Simulation summary

At the PBEsol level, MgSc2Rh [P4/mmm] shows a formation energy of -0.51 eV per atom. At the MS-PBEl level, strontium magnesium molybdenum oxide [P-1] (remark: doubtful: it includes the strain energy of another functional's geometry) shows a formation energy of -2.59 eV per atom.